Computed values

[LDA] TaIrRhNi (space group Pmmm), on the lattice of HfIrRhNi: density of states N(E) averaged over approximately EF ± 0.2 eV = 0.813 states/eV per atom, ⟨vF⟩ = 2.864 10⁵ m/s, largest local spin magnetic moment μ_spin = 0.000 μB
[HSE06] K5InO2S (space group P4/mmm): calculated Eg = 0.00 eV
[PBEsol] Al3P2As (space group P3m1): V/N = 21.3 Å3/atom
[mBEEF] Ra3Sr3Te2O4 (space group P-1): calculated lowest direct band-gap energy E_dir = 2.474 eV
[HSE06] Pd4Al3 (space group Immm): heat of formation = -0.89 eV per atom
[r²SCAN] BaAu2Sn2 (space group P21/m): G_VRH = 21.48 GPa, E_Hill = 58.16 GPa, νH = 0.354, longitudinal wave velocity of the polycrystalline aggregate = 3.127 km s⁻¹, transverse acoustic velocity vT in polycrystalline form = 1.488 km s⁻¹, Debye temperature ΘD from the average sound velocity = 167.6 K
[LDA] Mg3Ca (space group Fm-3m), fixed Mg3La cell (remark: doubtful: the k-mesh, or the interpolation on it, may be too coarse): density of states N(E) averaged over approximately EF ± 0.2 eV = 0.598 states/eV per atom, ⟨vF⟩ = 6.106 10⁵ m/s
[HSE06] KRbPdO2 (space group C2/m): calculated Eg = 3.24 eV
[HSE12s] TaNbPd3 (space group Cmcm): calculated Eg = 0.00 eV
[HISS] NiSn (space group P63/mmc), on the lattice of PtSn (remark: without LO-TO splitting): top zone-centre optical mode = 165 cm^-1
[HSE06] Ta5Si (space group R-3m): heat of formation = -0.14 eV per atom; vs measured: Ta5Si (phase not stated): formation enthalpy = -135 kJ/mol (298 K)
[HSE06] Sc2S2Te (space group Immm): V/N = 25.1 Å3/atom
[r²SCAN] Sc2GeC (space group P63/mmc): heat of formation = -0.80 eV per atom
[TASK] RbKNa4H6 (space group C2/m) (remark: doubtful): direction-averaged hole mass mh (harmonic mean) = 2.305 m_0
[r²SCAN] W2RuN (space group P-6m2): phonon-limited in-plane resistivity ρab at 300 K = 30.20 uOhm cm, 300 K lattice-scattering resistivity along c = 38.53 uOhm cm, total EPC strength λ = 0.721, electronic MFP λe (T = 300 K) = 3.760 nm
[optB88-vdW] Ti2TaNb3 (space group P3m1), fixed Ti2TaW3 cell: density of states N(E) averaged over approximately EF ± 0.2 eV = 1.362 states/eV per atom
[r2SCAN+D3(BJ)] ScCuO2 (space group P-421m) (remark: without LO-TO splitting): top zone-centre optical mode = 542 cm^-1
[PBEsol] LiZn2InSe4 (space group I-42m): heat of formation = -0.75 eV per atom
[LDA] NaBrCl2 (space group R-3m) (remark: doubtful: the cell is unstable against strain in DFT): C11 = 17.45 GPa, C12 = 33.43 GPa, C13 = 14.49 GPa, C33 = 21.92 GPa, C44 = 11.85 GPa
[r²SCAN] Sc4AsSb2Bi (space group P2/m), biaxial ε∥ = -1.2%, (001) plane: V/N = 24.3 Å3/atom
[PBEsol] Mg2Cd4SeTe5 (space group P3m1): direction-averaged hole mass mh (harmonic mean) = 0.226 m_0
[LDA] chalcopyrite CdGeP2 (space group I-42d), +1% biaxial strain in the (001) plane: E_strain = 1.283 meV/atom, half-trace of the in-plane stress tensor (compression negative) = 0.993 GPa
[PBEsol] Fe5Ga (space group C2/m), uniaxial [010] strain of +1.6%: net spin moment = 1.83 μ_B/atom
[optB86b-vdW] Ru3As2 (space group P-3m1), fixed Ru3P2 cell: calculated Eg = 0.00 eV
[r²SCAN] NiBi2 (space group C2/m), uniaxial [001] strain of +1.6%: density of states N(E) averaged over approximately EF ± 0.2 eV = 0.462 states/eV per atom, E_strain = 0.932 meV/atom, axial stress under uniaxial loading (tensile positive) = 0.840 GPa
[HSE06] antiperovskite Mn3AgN (space group Pm-3m) (remark: not the ground state): calculated Eg = 0.00 eV
[r²SCAN] SrMgAg (space group P4/nmm), on the lattice of SrMgZn: product of resistivity and electron mean free path along the c direction = 25.52 10⁻¹⁶ Ω m²
[HSE06] Y4HfZrZn6 (space group C2/m): V/N = 21.3 Å3/atom
[HSE06] In4Al3As2P5 (space group R3m): calculated Eg = 1.46 eV
[PBEsol] NbPd4 (space group I4/m): V/N = 14.9 Å3/atom
[HSE06] Mo2NiGa (space group F-43m), fixed Fe2NiGa cell (remark: doubtful: the cells may be in different spin or electronic states, so their differences needn't come from the stated change): density of states N(E) averaged over approximately EF ± 0.2 eV = 0.199 states/eV per atom
[PBEsol] AgIn2AsS2 (space group I-4m2): C44 = 23.25 GPa, νH = 0.360, longitudinal wave velocity of the polycrystalline aggregate = 4.024 km s⁻¹, transverse acoustic velocity vT in polycrystalline form = 1.883 km s⁻¹, Debye temperature ΘD from the average sound velocity = 215.0 K